Computed values

Crystal, Symmetry, Case, Theory, Average transverse strain [%]
KNaFeF4, I4mm, [001] axis strained uniaxially by -2%, DFT-PBEsol, 0.598
LuSnPBr, R3m, [0001] axis strained uniaxially by +1.5%, rVV10, -0.213
MnGe4Se2Te3, I4mm, +1% uniaxial strain along [001], DFT-PBE, -0.071
Ag2InGaS4, I-4, [001] axis strained uniaxially by -0.8%, DFT-PBE, 0.323
δ2-molybdenum mononitride, -, [0001] axis strained uniaxially by +1.5%, DFT-PBEsol, -0.397
MgSnN2 (magnesium tin nitride), R3m, [0001] axis strained uniaxially by +3%, DFT-PBE, -0.477
Fe3SSe2, P-6m2, [1-100] axis strained uniaxially by -1.6%, DFT-PBE, 0.341
V2Sn2S7Se, P3m1, [11-20] axis strained uniaxially by -2%, PBE+D3(BJ), 0.697
K2TaNbO6, P4/mmm, -1.2% uniaxial strain along [001], DFT-PBE, 0.193
CuPt-ordered InGaSb2, -, [11-20] axis strained uniaxially by +2%, DFT-PBEsol, -0.555
ScV2N2Br, P-6m2, [1-100] axis strained uniaxially by +3%, DFT-PBEsol, -0.488
GaBAsP, R3m, [1-100] axis strained uniaxially by +0.75%, r²SCAN+rVV10, -0.130
RuCuAl4, I422, [110] axis strained uniaxially by +0.5%, DFT-PBE, -0.154
WMoSTe3, P3m1, [1-100] axis strained uniaxially by -1%, rVV10, 0.210
CoPt2Ni2Si4, P3m1, [0001] axis strained uniaxially by +1%, DFT-PBE, -0.199
Al2Te3 (aluminium telluride), P-3m1, [11-20] axis strained uniaxially by +2.4%, PBE+D3(BJ), -0.825
Na2Pd3Ni3Ge4, P6/mmm, [0001] axis strained uniaxially by +0.5%, DFT-PBE, -0.221
ferroelectric LiNbO3, R3c, -2% uniaxial strain along [11-20], DFT-PBEsol, 0.482
matlockite-type BaFI, P4/nmm, [110] axis strained uniaxially by -0.75%, DFT-PBE, 0.625
smithsonite (zinc carbonate), -, [0001] axis strained uniaxially by -3.6%, DFT-PBEsol, 0.819
Mn2Co3Ni3, P-4m2, [001] axis strained uniaxially by +2%, DFT-PBE, -0.619
CrMoN2, P-3m1, [1-100] axis strained uniaxially by +2.25%, DFT-PBEsol, -0.512
tetragonal strontium magnesium tungstate, -, [001] axis strained uniaxially by +1%, DFT (LDA), -0.299
CrSi2, P6422, +1.2% uniaxial strain along [0001], DFT-PBEsol, -0.258